Computed values

According to one-shot HSE06 on r2SCAN+rVV10 orbitals and geometries, the free-standing (110) film of zinc blende GaN (F-43m) that is 10 cation layers thick (indexed on a 4.5 × 4.5 × 4.5 Å cell, 2×2 cell, with 3 H2O taken up on each face per 57 Å² cell) (remark: this method missed its lab check; sensitive to the arrangement of H; the k-mesh can miss a band edge) has an ionisation energy (from the bulk band edge, mean of both faces) of 6.45 eV.
At the r²SCAN level, in-plane diffusion of Si in the Σ = 7 (321)[-111] symmetric tilt grain boundary of Ir (fcc) (remark: this method missed its lab check) shows an activation energy including any defect formation (along [-111]) of 2.39 eV, an activation energy including any defect formation (along [1-45]) of 2.51 eV, an activation energy in the easiest direction minus the bulk's of -0.83 eV and an activation energy in the easiest direction minus the bulk's, plus the segregation energy of -1.74 eV.
At the RPBE on r2SCAN geometries level, Fe dissolved in NbN in P-6m2, hexagonal (rich limits set by the pure elements or spontaneous vacancies, ignoring other compounds) (remark: not checked against measurements) shows an equilibrium activation energy of diffusion as an interstitial, from its most stable site (Nb-rich) of 6.53 eV and an equilibrium activation energy of diffusion as an interstitial, from its most stable site (N-rich) of 8.44 eV.
According to r2SCAN with HSE06 band edges, Si-site Cr (Cr(Si)) in zircon (ZrSiO4) (with the pure elements as reservoirs) (remark: not checked against measurements) has a formation energy with Fermi level in mid gap of 3.56 eV and a most stable charge with Fermi level in mid gap of 0.00 e.
According to dielectric-dependent range-separated hybrid r2SCAN, Co_int inside the layer in free-standing InSe monolayer (remark: such values missed their lab check) has a transition level above valence band (+1/0) of 2.06 eV, a transition level below conduction band (+1/0) of 1.12 eV, a transition level relative to the vacuum level (+1/0) of -4.88 eV, a transition level above valence band (0/-1) of 3.03 eV, a transition level below conduction band (0/-1) of 0.15 eV and a transition level relative to the vacuum level (0/-1) of -3.92 eV.
According to r2SCAN-D4/SMD//B3LYP-D4, the reaction of HF with In(OH)2(H2O)–AsH2 (model compound for InAs) that cleaves the In–As linkage in aqueous solution (4 further explicit waters, etchant at 1 mol/L, a path on which the metal first binds the new group) (remark: this method missed its lab check; no saddle was found, so a constrained structure stands in for it; includes the metal's uptake of water; the metal may hold too few waters) has a Gibbs energy of the first transition state relative to the separated reactants (In-F forms, 25 °C) of 8.0 kJ/mol.
At the PBEsol on HSE06 geometries level, Si-site Hg (Hg(Si)) in alpha-quartz SiO2 in P3221, trigonal (charge -1, spin 1/2, about C2 symmetry, nucleus: Si with 4 O at 1.60 to 1.62 Å, 6.23 Å from the atom with the most spin, mean of 2 alike) shows a net spin on the atom (in its Voronoi cell) of 0.001 electrons.
At the r2SCAN+rVV10 level, the (010) surface of α-MoO3 with 10.8 HBr per nm² adsorbed on the clean surface (1.29 nm² cell) (remark: a rebuilt layer, which a real surface needn't reach; from a provisional projection; the slab may be too thin) shows a mean Br-Mo ICOHP (added Br bonded to 1 Mo) of -4.27 eV and a mean Br-Mo bond order ICOBI (added Br bonded to 1 Mo) of 0.96.
At the r²SCAN level, an Al–W defect pair (Al(Zr)–W(Hf)) in ordered Hf0.5Zr0.5O2 in Pc, monoclinic (polar orthorhombic phase, Hf and Zr in alternate (001) planes, charge +1) shows a Bader charge of O (one atom 3.9 Å from the defect's centre, the lower in value of 2 sorts there) of -1.38 e, a Bader charge of O (one atom 3.9 Å from the defect's centre, the higher in value of 2 sorts there) of -1.26 e and a Bader charge of Hf (one atom 5.3 Å from the defect's centre) of 2.66 e.
According to r2SCAN on HSE06 geometries, a S–Cu defect pair (S(O)–Cu(i)) in m-HfO2 (charge 0, spin 1/2, on the O site with 3 Hf at a mean 2.08 Å, about C1 symmetry, nucleus: Cu with 2 O at 1.98 to 2.31 Å, 1 S at 2.20 Å and 4 Hf at 2.65 to 2.84 Å, part of the defect and with the most spin) (remark: transition-metal guests' couplings missed their lab check; this charge is never the stable one) has an isotropic ⁶³Cu hyperfine coupling a of 2209 MHz and an axial ⁶³Cu hyperfine coupling b (A∥ = a + 2b) of 43.6 MHz.
At the RPBE level, B migration along the fcc Cu Σ11 (113)[1-10] symmetric tilt GB (remark: the same calculation in r2SCAN missed its lab check) shows a migration barrier of the interstitial B (along [1-10]) of 1.48 eV and a migration barrier of the interstitial B (along [33-2]) of 1.48 eV.
According to transition-state theory on rev-vdW-DF2 with r2SCAN+rVV10's prefactor, a single Cr adatom on F-terminated Si(111) (one F per surface Si atom) (remark: the same calculation in r2SCAN+rVV10 missed its lab check on barriers; an idealized termination) has a rate per path of hopping in the easiest direction (25 °C) of 1.2e+10 s⁻¹, a rate per path of hopping in the easiest direction (100 °C) of 3.9e+10 s⁻¹ and a rate per path of hopping in the easiest direction (250 °C) of 1.4e+11 s⁻¹.
According to r²SCAN, an In atom (with a share of the trapped electrons; neighbours O at 2.14, 2.15 and 2.21 Å; nearest metal Zn at 2.75 Å; 3.14 Å from the defect) at interstitial H (charge -1; as a hydroxyl; nearest metals Zn at 2.5 Å, Zn at 2.7 Å, In at 2.8 Å, In at 2.8 Å and In at 3.0 Å) in amorphous In-Zn-O with In:Zn = 1:1 (remark: a learned potential made the glass; it may ionize in a larger cell; metals trap two of the electrons, and in HSE06 such forms are almost never as stable as charge +1) has a gain of s electrons in the atom's sphere (relative to the same atom without the defect) of 0.13.
At the HSE level, interstitial H near the a-HfO2/a-Al2O3 interface (2.7 Å into the amorphous HfO2 from interface 1, bonded to 1 O at charge +1, bonded to 2 Hf at charge -1) (remark: one site in one model; the H stays a proton, with its electrons on the stack's own atoms) shows a net spin moment (charge state 0) of 1 μB, a length of the H atom's shortest bond, to O (charge state 0) of 1.004 Å, an intrinsic atomic orbital (IAO) charge of the H atom (charge state 0) of 0.28 e and a largest Hirshfeld spin of one atom, on Hf (charge state 0) of 0.26 μB.
At the HSE level, a Ga–H defect pair (Ga(Al)–H(i)) in corundum (Al2O3) (in its lowest form at each charge) (remark: not checked against measurements) shows a relaxation volume (charge -1, Fermi level at the valence band top) of 7.9 Å³, a relaxation volume (charge -1, Fermi level at the conduction band bottom) of -0.3 Å³, a slope of the formation energy with tensile biaxial strain in the (001) plane (charge -1, Fermi level at the valence band top) of -431 meV/% and a slope of the formation energy with tensile strain under uniaxial stress along [100] (charge -1, Fermi level at the valence band top) of -151 meV/%.
According to r²SCAN, Mo-site Li (Li(Mo)) in Mo2N in I41/amd, tetragonal has a Bader charge of Li of 0.87 e, a magnetic moment of Li of 0 μB, a relaxation volume of -0.1 Å³ and a shortest Li-N distance of 2.01 Å.
According to HSE, Si-site Pt (Pt(Si)) in 4H-SiC (4H polytype, charge 0, spin 1, on the hexagonal site of Si, about Cs symmetry, nucleus: Pt with 4 C at 2.03 to 2.09 Å, part of the defect and with the most spin) (remark: transition-metal guests' couplings missed their lab check; the ground state is unsure; much of the isotropic part may be the PAW potential's error; the orbital term is left out, and may be large) has a principal ¹⁹⁵Pt hyperfine value (smallest in size) of -352 MHz, a principal ¹⁹⁵Pt hyperfine value (middle in size) of -467 MHz, a principal ¹⁹⁵Pt hyperfine value (largest in size) of -845 MHz and a core-polarization part of the isotropic ¹⁹⁵Pt hyperfine coupling of -420 MHz.
According to HSE, an N-vacancy defect near the interface of pseudomorphically strained Al0.5Ga0.5N on GaN(0001) (1.0 Å into the Al0.5Ga0.5N from interface 1, the Ga face, (0001), of GaN against Al0.5Ga0.5N, at a site bonded to 1 Al + 3 Ga) (remark: one site in one model; this method missed its lab check) has an isotropic Ga-69 hyperfine coupling of the atom with the most spin (charge state 0) of 1218.8 MHz.
At the r2SCAN with HSE06 band edges level, La-site Au (Au(La)) in hexagonal La2O3 in P-3m1, trigonal (in the growth that favours it most, with chemical potentials relative to the elements of 0 eV for Au and -7.53 eV for La) (remark: not checked against measurements) shows a formation energy with Fermi level at valence band top (charge -3) of 11.05 eV, a formation energy with Fermi level at valence band top (charge -4) of 13.88 eV and a formation energy with Fermi level in mid gap of 0.99 eV.
At the r2SCAN+rVV10 on rescaled rev-vdW-DF2 geometries level, substitutional Rh at a top-layer Si site of the Si-terminated ZrSi2(021) surface (axes c < a < b) (remark: the same calculation in rev-vdW-DF2 missed its lab check on pure metals) shows a substitution energy (Rh taken from solid Rh, Si returned to solid Si) of 0.61 eV and a segregation energy (from the like site 5.6 Å deep, negative if this site is favored) of -0.41 eV.
At the HSE06 on r2SCAN geometries level, an O atom (bonded to 4 In; 3.77 Å from the defect) at an O vacancy with one H 2.5 Å away (charge -1; as H on metal; the missing O was bonded to 2 In and 1 Ga; the metals nearest to the vacant site are In at 1.4 Å, Ga at 1.6 Å, In at 2.2 Å, In at 3.2 Å and In at 3.5 Å) in amorphous 10:1:1 indium-gallium-zinc oxide (remark: such values missed their lab check; a learned potential made the glass; metals trap two of the electrons, and in HSE06 such forms are almost never as stable as charge +1) shows a quadrupole coupling C_Q of ¹⁷O of 1.17 MHz.
According to HSE06-D3(BJ)//r2SCAN+rVV10, the etch reaction SrF2(s) + Hdmae(g) → SrF(dmae)(g) + HF(g) (dmae = 2-dimethylaminoethoxide) of SrF2 in its bulk form in Fm-3m (remark: only r2SCAN+rVV10 has a lab check's verdict) has an overall reaction energy per atom removed of 4.86 eV.
According to r²SCAN, interstitial Zn diffusion in HfB2 in P6/mmm, hexagonal (remark: not checked against measurements; may not be converged with the cell's size; a lower path may be missing) has a solution energy at the highest saddle (against bulk Zn) of 11.99 eV.
At the GGA-PBEsol level, a 6-atom Sn cluster on bare β-Si3N4(0001) (lowest form found, unreacted with the surface) (remark: the same calculation in r2SCAN+rVV10 missed its lab check; the surface is metastable, as it has a lower form) shows a binding energy per atom against isolated adatoms (positive if bound) of 0.47 eV, an energy to detach one atom as an isolated adatom of 0.80 eV, an energy to split into adsorbed clusters of 4 and 2 atoms of 0.86 eV and an energy to split into adsorbed clusters of 3 and 3 atoms of 0.48 eV.